First-principles data

- gas-phase ion-pair formation e⁻ + PMe2(OiPr) → PMe2⁻ + OiPr⁺ (rearranged) + e⁻: CCSD(T)//ωB97X-D3(BJ) (remark: not checked against measurements) thermochemical threshold energy at 0 K 8.78 eV
- gas-phase dissociative electron attachment e⁻ + MgCp(CF3) → MgCp + CF3⁻: ωB97M-V//ωB97X-D3(BJ) (remark: not checked against measurements) thermochemical threshold energy at 0 K 1.30 eV
- the gas-phase ion-pair formation e⁻ + TiCl4(thf) → TiCl4⁻ + THF⁺ + e⁻, thf: tetrahydrofuran: ωB97M-V//ωB97X-D3(BJ) (remark: not checked against measurements) thermochemical threshold energy at 0 K 6.73 eV
- the gas-phase dissociative electron attachment e⁻ + CrO2(OH)(OtBu) → CrO(OH)(OtBu)⁻ + O: B2GP-PLYP-D3(BJ)//ωB97X-D3(BJ) (remark: not checked against measurements; the double hybrid and the other functionals disagree) thermochemical threshold energy at 0 K 4.69 eV